DFT results

* O vacancy with Mg in place of Hf beside it near the interface of amorphous HfO2 on amorphous In2O3, 0.6 Å from interface 1 on the amorphous In2O3 side: HISS (remark: one site in one model; a metastable level in HSE06; the glass itself may hold the carrier; involves a charge at which the stack's own anions bond to each other; the same calculation in HSE06 missed its lab check) thermodynamic transition level ε(+2/+1) relative to the valence band maximum of amorphous In2O3 2.34 eV